Simulation summary

Formula  Space group  Case  Functional  Result
L10 CuAu  P4/mmm  Au 4f core level, reference: gold, in space group 225  r²SCAN  binding energy from the Fermi level 84.30 eV; binding energy shift 0.30 eV; initial state part of the shift 0.35 eV; screening part of the shift -0.05 eV
boron carbide (B13C2)  -  B 1s core level, reference: ZrB2, in space group 191  r²SCAN  binding energy from the Fermi level 186.22 eV; binding energy shift -1.68 eV; initial state part of the shift -1.89 eV; screening part of the shift 0.20 eV
orthorhombic NiPt3  Cmmm  Pt 4f core level, reference: platinum, in space group 225  r²SCAN  binding energy from the Fermi level 71.39 eV; binding energy shift 0.32 eV; initial state part of the shift 0.10 eV; screening part of the shift 0.22 eV
cubic Ni3Al4  Ia-3d  Al 2p core level, reference: aluminium, in space group 225  r²SCAN  binding energy from the Fermi level 72.33 eV; binding energy shift -0.37 eV; initial state part of the shift -0.70 eV; screening part of the shift 0.33 eV
monoclinic Sc6Cu2O  P21/c  Cu 2p3/2 core level  HSE  binding energy from the Fermi level 931.08 eV
tetragonal Fe2MnAl  I4mm  Fe 2p core level, reference: LaFePO, in space group 129  r²SCAN  binding energy from the Fermi level 707.19 eV; binding energy shift 0.39 eV; initial state part of the shift 0.37 eV; screening part of the shift 0.01 eV
monoclinic Zr2Nb2C3  C2/m  Zr 3d5/2 core level  HSE  binding energy from the Fermi level 178.12 eV
tetragonal Ta3Si  P42/n  Si 2p core level, reference: silicon, in space group 227  r²SCAN  binding energy from the Fermi level 98.28 eV; binding energy shift -0.51 eV; initial state part of the shift -0.39 eV; screening part of the shift -0.11 eV